* Si0.5Ge0.5 grown pseudomorphically on Si(001), Ge atom (bonded to 1 Si at 2.42 Å and 2 Ge at 2.48 to 2.53 Å; 2.0 Å from the defect's centre; 1.8 Å into the Si0.5Ge0.5 from the interface) at a Si vacancy (charge -2; 0.7 Å into the Si0.5Ge0.5 from the interface) in a stack: HSE06 ΔSCF (remark: atoms' shifts narrowly missed their lab check; one small model of the interface; not converged with the cell's size) defect-induced shift in the Ge 2p binding energy of the same atom -1.06 eV
* SiO2/Si0.25Ge0.75(001) with the substrate at its relaxed lattice constant, Ge atom (bonded to 2 Si at 2.42 to 2.48 Å and 1 Ge at 2.51 Å; 0.0 Å from the defect's centre; 0.9 Å into the Si0.25Ge0.75 from the interface) at a Ge dangling bond (backed by two Si and one Ge) (charge -1; 0.9 Å into the Si0.25Ge0.75 from the interface) in a stack: PBEsol ΔSCF on HSE06 geometries (remark: atoms' shifts narrowly missed their lab check; one small model of the interface; the alloy is an ordered stand-in) ΔEB(Ge 2p) with respect to the mean EB inside the Si0.25Ge0.75 without the defect -1.22 eV, initial-state component of the Ge 2p binding-energy shift, referenced to the average peak position inside the pristine Si0.25Ge0.75 -1.27 eV, total Ge 2p BE shift minus its initial-state part (ref. mean line inside defect-free Si0.25Ge0.75) 0.05 eV
* Ge-I, defect pair of substitutional boron and an interstitial lithium atom (B_{Ge}–Li_{i}), at the measured lattice, charge 0, atom: Ge with 1 B at 2.19 Å, 3 Ge at 2.47 to 2.54 Å and 1 Li at 2.64 Å, 2.2 Å from the defect: r2SCAN ΔSCF (remark: such values missed their lab check; one k-point can split like atoms by about 0.3 eV) ΔBE(Ge 2p) vs. defect-free bulk 0.03 eV, Ge 2p BE shift due to initial-state effects, relative to the perfect lattice 0.01 eV, screening contribution to the Ge 2p binding-energy shift with respect to the pristine crystal 0.02 eV
* GeO2 layer on the (001) surface of germanium, Ge atom (bonded to 3 Ge at 2.47 to 2.49 Å; 0.0 Å from the defect's centre; 1.3 Å into the Ge from the interface) at a Ge dangling bond (backed by three Ge) (charge -1; 1.3 Å into the Ge from the interface) in a stack: r2SCAN ΔSCF on HSE06 geometries (remark: atoms' shifts narrowly missed their lab check; one small model of the interface) Ge 2p binding energy shift with respect to the average in the interior of defect-free germanium -1.03 eV
* cubic Y2O3, defect pair of a calcium-on-yttrium substitution and a germanium-on-yttrium substitution (CaY–GeY), charge 0, on the Y site with 6 O at 2.25 to 2.33 Å, atom: Ge with 4 O at 1.80 to 1.82 Å, part of the defect: r2SCAN ΔSCF (remark: such values missed their lab check) Ge 2p core-level shift with respect to Ge_Y in the +1 charge state -0.28 eV, initial-state term of ΔEB(Ge 2p) (reference: Ge on the Y site, defect charge +1) -0.30 eV, final-state contribution to the Ge 2p core-level shift relative to Ge on the Y site in charge state +1 0.02 eV
* SiO2 on Si0.75Ge0.25(001) strained to Si, Ge atom (bonded to 4 Si at 2.39 to 2.54 Å; 2.3 Å from the defect's centre; 0.5 Å into the Si0.75Ge0.25 from the interface) at a Ge vacancy (charge -1; spin moment 1 μB; 2.1 Å into the Si0.75Ge0.25 from the interface) in a stack: PBEsol ΔSCF on HSE06 geometries (remark: atoms' shifts narrowly missed their lab check; one small model of the interface; the alloy is an ordered stand-in; the mean of any spin-split line) defect-induced shift in the Ge 2p binding energy of the same atom -0.51 eV
* wurtzite GaN in P6_3mc, defect pair of an arsenic-on-nitrogen substitution and a germanium-on-gallium substitution (AsN–GeGa), charge +1, atom: Ge with 3 N at 1.88 Å and 1 As at 2.24 Å, part of the defect: HSE06 ΔSCF on r2SCAN geometries (remark: such values missed their lab check) Ge 2p core-level shift with respect to Ge_Ga in the +1 charge state -0.37 eV
* beta-Ga2O3, defect pair of a germanium-on-gallium substitution and a magnesium-on-gallium substitution (GeGa–MgGa), charge 0, on the Ga site with 4 O at 1.84 to 1.87 Å and the Ga site with 6 O at 1.94 to 2.07 Å, atom: Ge with 4 O at 1.74 to 1.79 Å, part of the defect: HSE06 ΔSCF on r2SCAN geometries (remark: such values missed their lab check) Ge 2p core-level shift with respect to Ge_Ga in the +1 charge state -0.44 eV
* Si0.75Ge0.25 grown pseudomorphically on Si(001), Ge atom (bonded to 4 Si at 2.39 to 2.40 Å; 3.8 Å from the defect's centre; 6.2 Å into the Si0.75Ge0.25 from the other interface) at a Ge vacancy (charge 0; 7.6 Å into the Si0.75Ge0.25 from the interface) in a stack: PBEsol ΔSCF on HSE06 geometries (remark: atoms' shifts narrowly missed their lab check; one small model of the interface) defect-induced shift in the Ge 2p binding energy of the same atom -0.12 eV, initial-state term of ΔEB(Ge 2p) relative to the same atom in the defect-free model -0.06 eV, final-state contribution to the Ge 2p core-level shift relative to the same atom without the defect -0.06 eV
* HfO2/SiO2 gate stack on Si0.5Ge0.5(001) biaxially strained to Si, Ge atom (bonded to 3 Si at 2.37 to 2.40 Å and 1 Ge at 2.40 Å; 6.1 Å from the defect's centre; 7.4 Å into the Si0.5Ge0.5 from the Si0.5Ge0.5/SiO2 interface at the channel's upper face) at interstitial H (charge -1; 7.2 Å into the Si0.5Ge0.5 from the Si0.5Ge0.5/SiO2 interface at the channel's upper face) in a stack: HSE06 ΔSCF (remark: atoms' shifts narrowly missed their lab check; one small model of the interface; the alloy is an ordered stand-in) ΔEB(Ge 2p) with respect to the mean EB inside the Si0.5Ge0.5 without the defect -0.19 eV